First-principles data

TiO₂(001) (anatase, hydroxylated, terminal OH at 4.7 nm⁻²), intact adsorbed HNMe2, coverage 0.78 per nm²; r2SCAN on r2SCAN+rVV10 geometries (remark: the real surface's full reconstruction is left out; at best metastable, as a reacted form is lower); ΔE_vac relative to the adsorbate-free surface: -0.64 eV